Calculations on monoclinic PbMnInCl5 (space group C2/c, No. 15) with r2SCAN+U+rVV10 yield a first-neighbor distance r(Mn–Cl) of 2.37 Å, a first-neighbor distance r(Pb–Cl) of 2.80 Å and a first-neighbor distance r(In–Cl) of 2.90 Å.

Calculations on C9H9N3O6RbS2V (space group P-1) with r2SCAN+rVV10 yield a calculated smallest direct gap of 1.96 eV.

With r2SCAN+rVV10, we obtain for triclinic C13H8BBr9N6Pd (space group P-1, No. 2) a mean Bader charge on palladium atoms of 0.58 e, a mean Bader charge on boron atoms of 2.18 e, a mean Bader charge on carbon atoms of 0.20 e, a mean Bader charge on nitrogen atoms of -0.88 e, a mean Bader charge on hydrogen atoms of -0.03 e and a mean Bader charge on bromine atoms of 0.01 e.

With r²SCAN, we obtain for tetragonal TaCr3Pt12 (space group P4/mmm, No. 123) a zz component of the Ta electric-field-gradient tensor in its principal axis system of -3.18 ×10²¹ V/m², a (Vxx − Vyy)/Vzz at the Ta site of 0.00, a magnitude of the Ta quadrupole coupling constant of 244 MHz and a highest-frequency Ta NQR line of 52.2 MHz.

With r2SCAN+rVV10, we obtain for monoclinic ZnMoO4 (space group C2/c, No. 15) a Zn 3d electron count per atom (filled states) of 9.9, a centre of gravity of the occupied Zn 3d states with respect to the top of the valence band of -4.20 eV, a Mo 4d electron count per atom (filled states) of 3.3, a centre of gravity of the occupied Mo 4d states with respect to the top of the valence band of -4.16 eV, an O 2p electron count per atom (filled states) of 4.9 and a centre of gravity of the occupied O 2p states with respect to the top of the valence band of -2.56 eV.

With r2SCAN+rVV10, we obtain for rhombohedral K3NpCl6 (space group R-3, No. 148) a magnetization of 0.14 T.

Calculations on monoclinic La4SnPS2 (space group P2/m, No. 10) with r2SCAN+rVV10 yield a zz component of the Sn electric-field-gradient tensor in its principal axis system of 1.48 ×10²¹ V/m², a (Vxx − Vyy)/Vzz at the Sn site of 0.76, a zz component of the P electric-field-gradient tensor in its principal axis system of 0.82 ×10²¹ V/m² and a (Vxx − Vyy)/Vzz at the P site of 0.29.

Calculations on orthorhombic BiAuO3 (space group Pnma, No. 62) with r2SCAN+rVV10 yield a calculated slope of the minimum direct gap vs. ln(V/V0) of -0.60 eV and a K of 63.5 GPa.

With r²SCAN, we obtain for tetragonal W3P (space group I-42m, No. 121) a zz component of the P electric-field-gradient tensor in its principal axis system of 2.27 ×10²¹ V/m² and a (Vxx − Vyy)/Vzz at the P site of 0.62.

Calculations on HfTi2Ni2Pd2As4 (space group Pm) with r²SCAN yield a DOS(EF) (with SOC) of 0.18 per eV per atom.

Calculations on Rb2LaYS4 (space group P2/m) with r2SCAN+rVV10 yield a first-neighbor distance r(Y–S) of 2.77 Å, a first-neighbor distance r(La–S) of 2.88 Å and a first-neighbor distance r(Rb–S) of 3.29 Å.

Calculations on triclinic C14H12N2O3S (space group P-1, No. 2) with r2SCAN+rVV10 shifted to the HSE06 gap yield a long-wavelength limit of the optical refractive index n∞ of 1.82, an electronic contribution to the dielectric constant of 3.32, an optical constant n at 589 nm of 1.88, a long-wavelength Δn of 0.194, a birefringence at 589 nm of 0.215 and a νd of 18.

Calculations on orthorhombic Ca2Pd2Bi (space group Immm, No. 71) with r²SCAN yield a magnitude of the Pd quadrupole coupling constant of 205 MHz, a highest-frequency Pd NQR line of 60.2 MHz, a zz component of the Bi electric-field-gradient tensor in its principal axis system of -26.2 ×10²¹ V/m², a (Vxx − Vyy)/Vzz at the Bi site of 0.47, a magnitude of the Bi quadrupole coupling constant of 267 MHz and a highest-frequency Bi NQR line of 43.8 MHz.

Calculations on hexagonal BaPt4B (space group P6/mmm, No. 191) with r²SCAN yield a G of 47.7 GPa, a modulus of elasticity in tension of 130 GPa, a ν of 0.37, a theoretical density of 14.8 g/cm³, a K of 160 GPa and an A^U of 0.34.

With r2SCAN+U, we obtain for tetragonal NiCoGaO4 (space group P4_122, No. 91) a me* of 1.30 m_e.

With r²SCAN, we obtain for Zr2NiAl (space group P21/m) a magnitude of the Al quadrupole coupling constant of 7.32 MHz and a highest-frequency Al NQR line of 2.16 MHz.